Calculated properties

crystal	symmetry	functional	result
Mn₅Pd₃	Cmmm	DFT-r2SCAN	mass density 8.41 g/cm^3; signed distance to the hull of all other phases (positive above) 35 meV/atom; cohesive energy per atom 3.93 eV/atom; D(EF) 0.29 per eV per atom
FeSn₂Ge	P-3m1	DFT-r2SCAN	mass density 5.88 g/cm^3; signed distance to the hull of all other phases (positive above) 79 meV/atom; cohesive energy per atom 3.71 eV/atom; D(EF) 0.34 per eV per atom
Ca3La2N4	Cmc21	DFT-r2SCAN	mass density 4.71 g/cm^3; signed distance to the hull of all other phases (positive above) 40 meV/atom; cohesive energy per atom 4.87 eV/atom
Y₂Mg₃P₄	P3m1	r2SCAN+rVV10	mass density 3.32 g/cm^3; signed distance to the hull of all other phases (positive above) 33 meV/atom; cohesive energy per atom 4.40 eV/atom; D(EF) 0.06 per eV per atom
GaNb3N6	Cmc21	DFT-r2SCAN	mass density 6.69 g/cm^3; signed distance to the hull of all other phases (positive above) 131 meV/atom; cohesive energy per atom 5.95 eV/atom
W₄Tc	R-3m	DFT-r2SCAN	mass density 17.73 g/cm^3; signed distance to the hull of all other phases (positive above) 43 meV/atom; cohesive energy per atom 7.58 eV/atom; D(EF) 0.63 per eV per atom
K₃Cu₈Co₂S₈	I4/mmm	DFT-r2SCAN	mass density 4.50 g/cm^3; cohesive energy per atom 3.75 eV/atom; D(EF) 0.432 per eV per atom
cobalt monohydride (CoH)	P6₃/mmc	DFT-r2SCAN	mass density 7.96 g/cm^3; signed distance to the hull of all other phases (positive above) 119 meV/atom; cohesive energy per atom 3.42 eV/atom; D(EF) 0.59 per eV per atom
Cu₂RuO₆	Pbcn	DFT-r2SCAN	mass density 6.14 g/cm^3; signed distance to the hull of all other phases (positive above) 90 meV/atom; cohesive energy per atom 4.13 eV/atom; D(EF) 0.35 per eV per atom
SrV2O5	C2/c	r2SCAN+U	mass density 4.29 g/cm^3; signed distance to the hull of all other phases (positive above) 12 meV/atom
Ca₃Co₅AlSi₆	Imm2	DFT-r2SCAN	mass density 4.42 g/cm^3; cohesive energy per atom 4.56 eV/atom; D(EF) 0.403 per eV per atom
AgInZrTe₄	P1	r2SCAN+rVV10	mass density 6.06 g/cm^3; signed distance to the hull of all other phases (positive above) 51 meV/atom; cohesive energy per atom 3.70 eV/atom; D(EF) 0.06 per eV per atom